First-principles data

With r2SCAN+U, we obtain for Mn2VO4 (I41/amd) a site magnetic moment (max.) of 4.17 μB, a net magnetization of 0.00 T and a FM stabilisation energy against the most favourable competing order of -17.4 meV per magnetic atom.
With r²SCAN, we obtain for Sr5P2O2 (P4/nmm) a total magnetic moment per atom of 0.00 μB/atom.
With r²SCAN, we obtain for Cr6Si5 (Ibam) (remark: the magnetic order is undecided) a total magnetic moment per atom of 0.26 μB/atom.
With r2SCAN+DMFT at 600 K with a fixed double counting, we obtain for VCr2AlC2 (P63/mmc) (double counting: fixed, bands: r2scan, kelvin: 600) a DMFT magnetic-ion character of the band-edge states (lesser of the two edge values, 0 if there is no gap or a broad band defines it) of 0.00 %.
With r²SCAN, we obtain for Mg3Mn2H16 (P-4) a total magnetic moment per atom of 0.00 μB/atom.
With r2SCAN+rVV10, we obtain for Cu2Hg2SnO5 (C2/c) a site magnetic moment (max.) of 0.61 μB, a net magnetization of 0.00 T and a FM stabilisation energy against the most favourable competing order of -37 meV per magnetic atom.
With r²SCAN, we obtain for Y2Zr5O13 (P1) an enthalpy of formation of -3.79 eV/atom.
With r2SCAN+rVV10, we obtain for SrGePN3 (Pna21) a mass per unit volume of 4.81 g/cm3, an E_compound − E_competing phases of 93 meV/atom and an E_coh per atom of 4.84 eV/atom.
With r²SCAN, we obtain for CoMnO2 (Pmn21) a mass per unit volume of 4.75 g/cm3, an E_compound − E_competing phases of 156 meV/atom and an E_coh per atom of 4.87 eV/atom.
Calculations on the (103) LiCd2InTe4 surface (I-4) with r²SCAN yield an E_surf of 0.37 J/m2.
Calculations on ZrSe4 (C2/c) with r2SCAN+rVV10 yield an enthalpy of formation of -0.91 eV/atom.
With the RPA on a second structure type (on r2SCAN's orbitals), we obtain for LaPtSb (P63/mmc) (type: half-Heusler) a relative energy ΔE of the half-Heusler structure (RPA) of 35 meV/atom and an unsigned energy difference vs. the MgAgAs-type half-Heusler structure (RPA) of 35 meV/atom.
Calculations on Cu2Cr3F21 (P-1) with r2SCAN+U+rVV10 yield a mean atomic volume of 13.2 Å³/atom.
Calculations on the (001) V6InSn surface (Pmma) with r²SCAN yield an E_surf of 1.61 J/m2.
Calculations on Zr4CoPd4Sn4 (P-43m) with r2SCAN+rVV10 yield a mass per unit volume of 8.49 g/cm3, an E_compound − E_competing phases of 61 meV/atom, an E_coh per atom of 5.40 eV/atom and an electronic density of states at the Fermi level N(E_F) of 0.20 per eV per atom.
With GW (G0W0@r2SCAN), we obtain for Li3MoO5 (R-3m) a calculated band gap of 5.43 eV.
With r²SCAN, we obtain for Y2MoN4 (Fddd) an enthalpy of formation of -1.37 eV/atom.
With r2SCAN+rVV10, we obtain for Bi3InTe6 (P-3m1) a mass per unit volume of 7.54 g/cm3, an E_compound − E_competing phases of 94 meV/atom, an E_coh per atom of 2.74 eV/atom and an electronic density of states at the Fermi level N(E_F) of 0.05 per eV per atom.
With r²SCAN, we obtain for Rb2KZrSeClF4 (P4mm) a mass per unit volume of 3.17 g/cm3, an E_compound − E_competing phases of 29 meV/atom and an E_coh per atom of 4.49 eV/atom.
Calculations on double perovskite Ba2ZnMoO6 with r²SCAN yield an ε_elec from r2SCAN of 4.93.
Calculations on VNi3P3 (P21/m) with r2SCAN+rVV10 yield an enthalpy of formation of -0.53 eV/atom.
With r²SCAN, we obtain for Cu3MoO3 (P21/m) a mass per unit volume of 6.32 g/cm3, an E_compound − E_competing phases of 43 meV/atom, an E_coh per atom of 4.84 eV/atom and an electronic density of states at the Fermi level N(E_F) of 0.19 per eV per atom.
Calculations on ReBrCl3 (Pbca) with r2SCAN+rVV10 yield a G-modulus of 10 GPa and an E of 25 GPa.
Calculations on IrSbTe4 (P-1) with r2SCAN+rVV10 yield a mass per unit volume of 7.75 g/cm3, an E_compound − E_competing phases of 136 meV/atom and an E_coh per atom of 3.51 eV/atom.
With G0W0@HSE06 with spin-orbit coupling, we obtain for TlBiTeSe (R-3m) (start: HSE06) an energy margin of the class assignment at the G0W0 level of 0.10 eV, a signed inversion gap at the G0W0 level (negative when bands are inverted) of 0.10 eV and a lasting inversion energy E_inv at the G_0W_0 level of 0.10 eV.
With r²SCAN, we obtain for MoN2 (P-6m2) a mass per unit volume of 7.26 g/cm3, an E_compound − E_competing phases of 41 meV/atom and an E_coh per atom of 5.47 eV/atom.
Calculations on Sr3Cu2O4 (P4/mmm) with r²SCAN yield a total magnetic moment per atom of 0.00 μB/atom.
With r²SCAN, we obtain for BaCoN (Pbcm) a mass per unit volume of 5.65 g/cm3 and an E_coh per atom of 4.40 eV/atom.
Calculations on the (011) CsGeI3 surface (P212121) with r²SCAN yield an ionisation energy of 5.67 eV.
With r2SCAN+U, we obtain for Li10Fe6V(PO4)8 (P1) (remark: the magnetic order is undecided) a total magnetic moment per atom of 0.09 μB/atom.
With r2SCAN+U, we obtain for MnRhZrO5 (P21/c) a total magnetic moment per atom of 0.00 μB/atom.
With r²SCAN, we obtain for LiZn3TaN4 (C2/m) a total magnetic moment per atom of 0.00 μB/atom.